compound; case; theory; remark; length of the shortest silicon–cobalt bond [Å]; longest Si–Co bond [Å]; length of the shortest silicon–silicon bond [Å]; longest Si-Si bond distance [Å]; surface–adsorbate Si–Co bond length [Å]
bare CoSi₂(111) slab whose topmost trilayer is Si–Co–Si; "surface Si atom (bonded to 3 Co and 2 Si, and to Co of the adsorbate; level with the adsorbate-free surface's top heavy atom) beside reacted Co2(CO)8 (split into 2 × C4CoO4 (on Co and Si)), at a coverage of 0.91/nm²"; r2SCAN+rVV10; other products may be lower; 2.24; 2.28; 2.54; 2.57; 2.28